Calculated properties

Task: estimate the r2SCAN+rVV10 result for LiTeO3 (R3).
Answer: bulk elastic modulus 78 GPa

Q: What does r²SCAN give for Hf2 Lu3 N4 (P-3m1)?
A: The formation energy per atom is -1.82 eV atom⁻¹.

Task: estimate the HSE result for Al6 F27 Rb1 Si2 (P-6m2).
Answer: theoretical direct band gap 9.35 eV

Q: What does derived from HSE06, and from the study of self-trapping (r2SCAN+rVV10, with the carrier's self-interaction removed), with any spin-orbit correction give for Ca1 H1 Na1 O1 (Pm)?
A: The theoretical band gap (including any spin-orbit correction) minus the self-trapped hole level depth is 3.03 eV.